DFT results

Within MS2, Au2AgGa (I4/mmm) (on the lattice of Pt2AgGa) (remark: doubtful) is found to have a mean Fermi velocity of 11.98 10⁵ m/s. Within WC, intermetallic ZrTiPdIn (P4mm) (remark: doubtful) is found to have a mean Fermi velocity of 2.788 10⁵ m/s. BaY (P63/mmc) was studied in HSE06 (remark: doubtful), where its mean Fermi velocity equals 2.356 10⁵ m/s. Within OFR2, intermetallic Ca2PtIn (P4/mmm) (remark: doubtful) is found to have a mean Fermi velocity of 6.518 10⁵ m/s. InBi (P4/nmm) (+2.4% biaxial strain in the (001) plane) was studied in WC, where its mean Fermi velocity equals 6.836 10⁵ m/s. V2CuSi (vanadium copper silicide) (P4/mmm) (lattice parameters set to V2CuAl values) was studied in HISS (remark: doubtful), where its mean Fermi velocity equals 5.516 10⁵ m/s. Within LDA, intermetallic SrPb2Bi (P4/mmm) (+1.6% (110) biaxial strain, out-of-plane dimension fixed) is found to have a mean Fermi velocity of 6.267 10⁵ m/s, an energy relative to the unstrained cell of 4.893 meV/atom and a mean in-plane stress, positive in tension of 1.616 GPa. intermetallic Y2PdAg (P4/mmm) (biaxially strained by +2% in the (110) plane) was studied in r2SCAN (remark: doubtful), where its mean Fermi velocity equals 5.154 10⁵ m/s and its energy relative to the unstrained cell equals 6.021 meV/atom. intermetallic WMoRh2 (Pmm2) was studied in TM (remark: doubtful), where its mean Fermi velocity equals 4.979 10⁵ m/s. SnCu (R-3m) was studied in WC (remark: doubtful), where its mean Fermi velocity equals 12.29 10⁵ m/s. Within rSCAN, intermetallic AuInGa2 (P4/mmm) (remark: doubtful) is found to have a mean Fermi velocity of 9.937 10⁵ m/s. Within OFR2, intermetallic LaIrZn (P-6m2) (remark: doubtful) is found to have a mean Fermi velocity of 3.690 10⁵ m/s.